We ran vdW-DF-cx on the (100) Hf2Ti4In3 surface (#12) (13.8 Å thick) (remark: doubtful: it includes the strain energy of another functional's geometry) and found that its surface energy is 1.98 J/m2.
We ran r2SCAN+SOC on Hf incorporated on the La sublattice in LaAg2Al3 (#191) (1-in-9 replacement) (remark: doubtful: it includes the strain energy of another functional's geometry) and found that its substitution energy is 2.41 eV.
We ran BEEF-vdW on SrCa6Mg2 (#123) and found that its density of states within about 0.4 eV of the Fermi level is 1.128 states/eV per atom.
When the (010) La5FeAg2 surface (#55) (12.2 Å thick) is calculated with HSE, the work function is 3.03 eV.
We ran r2SCAN+rVV10 on a neutral La-on-Ru antisite in LiLa2RuO6 (P21/c) (40-atom cell, from the pure elements) (remark: not the ground state) and found that its formation energy is 0.89 eV.
We ran PET-OMat-S (machine-learned potential) on the (110) MgFeRhPt surface (#216) (4.3 Å thick) and found that its surface energy is 1.40 J/m2.
We ran GGA-PBEsol on Hf3ZrSe8 (#1) and found that its calculated band gap is 0.53 eV.
When the (010) BaAs3 surface (#14) (3.9 Å thick) is calculated with MACE-MPA-0 (machine-learned potential), the surface energy is 0.35 J/m2.